Computed values

TS of the protolysis ReCl5(g) + (CH3)2NNH2(g) → Re(CH3N(CH3)NH)Cl4(g) + HCl(g), S = 1 pathway by ωB97X-D3(BJ) → distance between the Re and Cl atoms of the bond being broken 2.59 angstrom, MBO of the breaking Re–Cl bond 0.50, distance between the H and N atoms of the bond being broken 1.36 angstrom, MBO of the breaking H–N bond 0.29, distance between the Re and N atoms of the bond being made 2.07 angstrom, forming-bond Re-N Mayer BO 1.29
vapor-phase conversion of ReF6 and SiH2Cl2 into ReClF5 and SiH2ClF by exchange of ligands by ωB97X-D3(BJ) → d(Re–Cl) of the new bond in the first product 2.24 angstrom, Re–Cl Mayer bond order in the first product (new bond) 1.22, q_Hirshfeld(Re) in product 1 0.84 e, Si-F bond length in the second product (bond formed by the reaction) 1.59 angstrom, BO_Mayer(Si–F) of the new bond in product 2 1.11, partial atomic charge of silicon in the second product (Hirshfeld method) 0.44 e